When Ge1 O6 Si1 Sn1 in P2 is calculated with PBE (remark: doubtful), the hole conductivity effective mass (directional harmonic mean) is 2.895 m_0.
When Al2 N5 Sc1 Y2 in R3m is calculated with MS2, the hole conductivity effective mass (directional harmonic mean) is 3.456 m_0.
When InAlO3 in I4/mcm is calculated with PBEsol (remark: doubtful), the hole conductivity effective mass (directional harmonic mean) is 2.285 m_0.
When B2 N1 P1 in P-6m2 (at a pressure of 2 GPa) is calculated with GFN1-xTB (tight binding) (remark: doubtful), the hole conductivity effective mass (directional harmonic mean) is 0.206 m_0.
We ran PBE on O12 Sb4 Si3 in I-43d and found that its hole conductivity effective mass (directional harmonic mean) is 2.027 m_0.
When Ge2 O8 Sn1 Ti1 in Cmmm is calculated with PBEsol, the hole conductivity effective mass (directional harmonic mean) is 1.464 m_0, the isotropic shear modulus μ (Hill approximation) is 113.6 GPa, the Young's modulus (Voigt–Reuss–Hill average) is 290.6 GPa, the Poisson's ratio νH in the Hill approximation is 0.279 and the polycrystalline longitudinal sound velocity is 7.944 km/s.
When CuPt-type InGaP2 (uniaxially strained by +1.5% along [0001]) is calculated with WC, the hole conductivity effective mass (directional harmonic mean) is 0.147 m_0.
When Mg3CdO4 in Pm-3m (-1.5% biaxial strain in the (111) plane, other dimensions held) is calculated with AM05 (remark: doubtful), the hole conductivity effective mass (directional harmonic mean) is 0.708 m_0.